Computed values

[r²SCAN] trigonal SiO2 (silica) in P3121, #152, alpha-quartz form, [0001] tensile test, cell otherwise relaxed: distance between the Si-O neighbours that the load stretches most (at 0% tensile strain) = 1.613 Å, distance between the Si-O neighbours that the load stretches most (at 1% tensile strain) = 1.613 Å, distance between the Si-O neighbours that the load stretches most (at 2.5% tensile strain) = 1.614 Å, distance between the Si-O neighbours that the load stretches most (at 5% tensile strain) = 1.615 Å, distance between the Si-O neighbours that the load stretches most (at 7.5% tensile strain) = 1.616 Å, distance between the Si-O neighbours that the load stretches most (at 10% tensile strain) = 1.618 Å